## Be2ZnS3 (space group Fdd2, orthorhombic), S vacancy (V_S), site 16b at 0.02 0.42 0.62
DD-RSH-CAM results
transition level above valence band (+2/0): 2.05 eV
transition level below conduction band (+2/0): 2.63 eV
transition level above valence band (0/-1): 4.31 eV
transition level below conduction band (0/-1): 0.38 eV
transition level above valence band (-1/-2): 4.49 eV
transition level below conduction band (-1/-2): 0.20 eV

## ferroelectric orthorhombic hafnia, Sr-Zr pair (Sr_Hf–Zr_Hf)
HSE06 results
binding energy (positive if they attract) (Sr_Hf(0) + Zr_Hf(0) → Sr_Hf–Zr_Hf(0)): 0.04 eV
binding energy (positive if they attract) (Sr_Hf(-2) + Zr_Hf(0) → Sr_Hf–Zr_Hf(-2)): 0.01 eV

## Ca1.25Y0.75Ru2O7 (space group Fd-3m, cubic), random solid solution
r²SCAN results
energy of formation: -2.2 eV/atom

## half-Heusler PtTiGe (space group F-43m, cubic), H in an interstitial position (H_i)
r2SCAN with HSE06 band edges results
zero phonon line (electron capture at charge 0): 1.05 eV
relaxation energy (electron capture at charge 0): 0.13 eV
mean phonon energy (electron capture at charge 0): 33 meV
lower bound on the Huang Rhys factor (electron capture at charge 0): 3.9
classical barrier to nonradiative capture (electron capture at charge 0): 1.66 eV
emission peak if radiative (electron capture at charge 0): 0.92 eV

## SbP5 (space group Cm, monoclinic)
r2SCAN+rVV10 results
nearest neighbours (P–P): 2.22 Å
nearest neighbours (Sb–P): 2.54 Å

## ordered W0.5Mo0.5Se2 (space group P-6m2, hexagonal), antisite Se on the Mo sublattice (Se_Mo), in the growth that favours it most
r2SCAN+rVV10 with HSE06 band edges results
remark: further charges may be stable
formation energy with Fermi level at valence band top (charge +1): 3.18 eV
formation energy with Fermi level at valence band top (charge 0): 3.05 eV
formation energy with Fermi level at valence band top (charge -1): 3.68 eV
formation energy with Fermi level at valence band top (charge -2): 4.97 eV

## HgGeSe (001) (space group P2_1/m, monoclinic), Hg termination above Hg
r2SCAN+rVV10 results
work function: 4.1 eV

## Bi14Mo5O36 (space group C2), (100) surface, ending in O over BiO, from the bulk band edges
HSE06 results
ionization energy: 7.1 eV